{"compound": "cadmium germanium arsenide", "system": "(110) thin film, film thickness ~8 Å, plane indexed on the ordered lattice", "method": "r²SCAN", "EA [eV]": 4.39}
{"compound": "lithium hexafluorohafnate", "space_group": "#162", "system": "(112̄0) face, 5.0 Å thin film", "method": "WC", "EA [eV]": 1.71}
{"compound": "TiGeSi", "space_group": "#22", "system": "Zn-on-Ge substitution, 1/12 substitution", "method": "GGA-PBE", "substitution energy E_sub [eV]": 0.63}
{"compound": "In₂SeS", "space_group": "#160", "method": "LDA", "remark": "doubtful: the gap is so narrow that the bands may be inverted", "orientationally averaged effective hole mass (harmonic average) [mₑ]": 0.097}
{"compound": "1T-tantalum diselenide", "system": "2D form, 3-layer", "method": "PBE+D3(BJ)", "mean NN distance [Å]": 2.595, "thickness t measured between outermost atomic centres [Å]": 15.67, "avg. interlayer spacing [Å]": 6.155}
{"compound": "TiNbGe2", "space_group": "Cmmm", "system": "(010) surface, 9.4 Å film", "method": "GGA-PBE", "workfunction [eV]": 3.50}
{"compound": "cubic Laves phase ZrW₂", "system": "neutral Zr vacancy, 24-atom supercell, W-rich conditions", "method": "GGA-PBE", "formation enthalpy [eV]": 5.82}
{"compound": "Si₃CGe₂", "space_group": "#119", "method": "GFN1-xTB (tight binding)", "near-Fermi-level density of states (DOS, window half-width ≈ 0.4 eV) [states/eV per atom]": 0.087}